Calculated properties

Within r²SCAN+rVV10, a surface Ru atom (bonded to O and 9 Ru, and to O of the adsorbate; 1.1 Å below the adsorbate-free surface's top heavy atom; one of 2 alike) beside intact adsorbed O3 on Ru(0001)-(2×2) with 0.25 ML of O in hcp sites (surface concentration Γ = 0.99 nm⁻²) (remark: at best metastable, as a reacted form is lower) is found to have a Ru–O bond length of 2.02 Å, a shortest Ru-Ru bond distance of 2.54 Å, a longest Ru–Ru bond of 2.87 Å and a r(Ru_surf–O_ads) of 2.09 Å.